Computed values

TiN(111) covered by 2/3 ML O + 1/3 ML OH, both on the N sites that continue the bulk lattice, surface Ti atom (bonded to 3 O, and to 2 O of the adsorbate; 0.9 Å above the adsorbate-free surface's top heavy atom; one of 2 alike) beside intact adsorbed RuO4, coverage 1.08 per nm²
functional: RPBE ΔSCF on r²SCAN+rVV10 geometries
remark: its lab check passed, but had no case like this; an idealized termination; partly dissociated, with a bond stretched by over 18%; a bond of the surface opens
core-level Ti 2p3/2 binding-energy shift (relative to the substrate's own line): 0.96 eV

NbAs (I41md), free-standing 0.59 nm thick (001) film, 4 atomic layers, unlike faces with the top one Nb-terminated, with 8.3 H atoms/nm² adsorbed in an ordered layer on the top face
functional: DFT (r2SCAN)
remark: magnetic here, unlike the bulk, perhaps spuriously; functionals differ widely on its moments
density of states at the Fermi level (per atom of the conductor): 0.376 states/(eV atom)

elementary step MoO* → Mo* + O* on Mo(110) in the presence of 7.1 preadsorbed C* per nm², 1.12 nm² cell
functional: harmonic transition-state theory on optB88-vdW//rev-vdW-DF2
remark: the same calculation in rev-vdW-DF2 missed its lab check on clean surfaces' barriers; the surface itself rearranges; the layer rearranges into a higher form than its reference, and a lower one may exist; the layer has a lower arrangement that the search missed; the search may have missed a lower arrangement of the layer; may include a further rebuilding of the surface; only an estimate, as no saddle converged
log10 of the forward rate constant in s⁻¹ (200 °C): 3.4
log10 of the forward rate constant in s⁻¹ (300 °C): 5.1
log10 of the forward rate constant in s⁻¹ (400 °C): 6.3

self-trapped holes (a peroxide at charge +2) in amorphous In-Ga-Zn oxide (In:Ga:Zn = 2:1:1), on atoms within a few Å of an O site at the top of the valence band, originally bonded to Ga at 1.94 Å, Zn at 1.95 Å, In at 2.06 Å
functional: hybrid DFT (HSE06)
remark: a learned potential made the glass; not checked against measurements, and a related check on crystals missed; one site in one model
transition level below conduction band (+2/0): 1.37 eV
transition level above valence band (+2/0): 1.08 eV

hydroxylated monoclinic ZrO2(-111), with 4.5 bridging OH per nm², reaction O-H* + Hf(NEtMe)4 → O-Hf(NEtMe)3* + HNEtMe (first ligand exchange), 1.33 nm² cell
functional: r²SCAN+rVV10
zero-point correction to the adsorption energy before reaction: 0.02 eV
zero-point correction to the reaction energy (from the separated reactants to the separated products): 0.01 eV

a-SiO2, one CO2 molecule
functional: transition-state theory on r²SCAN+rVV10
remark: not checked against measurements; a learned potential made the glass; may hold only below about 10^4 Pa; uncertain by an order of magnitude or more; a real film may be far more permeable
log10 of the permeability in mol/(m s Pa) (dilute gas, 25 °C, median over 5 cells): -26.2

InGaZnO4 (P2/m, No. 10), oxygen–indium divacancy, with its cations ordered, on the In site with 6 O neighbours at a mean 2.19 Å and the O site with 3 In + 1 Zn neighbours at a mean 2.12 Å, net spin 1 μB at charge +2 and 2 μB at charge +1, in a metastable form at charge +1
functional: DFT (r2SCAN)
remark: one charge is never the lowest (negative U); a lower electronic state was found; one charge would lose its carrier to a band; such values missed their lab check
relaxation energy (charge +2, from the geometry of charge +1): 0.83 eV
Huang Rhys factor (charge +2, from the geometry of charge +1): 40
effective phonon energy (charge +2, along the +2/+1 configuration coordinate): 16 meV
effective phonon energy (charge +1, along the +2/+1 configuration coordinate): 12 meV
emission width at 0 K (hole capture at charge +1): 0.40 eV

the gas-phase dissociative electron attachment e⁻ + InH2(NiPr2) → InH2 + NiPr2⁻
functional: ωB97M-V//ωB97X-D3(BJ)
remark: not checked against measurements
thermochemical threshold energy at 0 K: 1.94 eV

reaction Ru(cymene)(tmm)* → Ru(cyclo[C(CH(CH3)2)CHCHC(CH2)CHCH])(tmm)* + H* on Ru(0001) precovered with 10.1 H per nm², 1.59 nm² cell, cymene: p-cymene, tmm: trimethylenemethane
functional: RPBE//rev-vdW-DF2
remark: the search may have missed a lower arrangement of the layer; the reactant is unbound in this method, so this means little
activation barrier from the adsorbed reactant: 0.24 eV

amorphous TiO2 with 4.1 OH/nm², reaction [C5H7O2]* + Hf(NMe2)4 → NMe2* + [C5H7O2]Hf(NMe2)3* (Hf(NMe2)4 = tetrakis(dimethylamido)hafnium) at a full inhibitor layer of acetylacetone (enol) (bound by Hacac + OH* → C5H7O2* + H2O; 2.0 per nm²), less one molecule per cell,, 1.46 nm² cell, gas at 10 Pa
functional: transition-state theory on rev-vdW-DF2//r²SCAN+rVV10
remark: not checked against measurements; from a constrained structure, not a true saddle; one patch of a glass that a learned potential made; with estimated vibrations
log10 of the rate constant of the reaction from the adsorbed state in s⁻¹ (250 °C): -1.4

the gas-phase reaction NH3 + SiH(NH2)3 → H2 + Si(NH2)4, second reactant: a molecular model of a hydride on nitride; surface modeled: silicon nitride
functional: PBE0-D3(BJ)//ωB97X-D3(BJ)
remark: not checked against measurements
reaction enthalpy at 298 K: -59.1 kJ/mol

initially bare Si0.5Ge0.5(100), with buckled dimers (p(2×2)), after adsorbing 13.1 Br per nm², removal of one surface atom as SiBr4(g), 1.23 nm² cell
functional: RPBE//r²SCAN+rVV10
remark: not checked against measurements; a rebuilt layer, which a real surface needn't reach; an upper bound; one random arrangement of the alloy
removal energy (at the easiest site found, with any ligands taken from the surface): -1.34 eV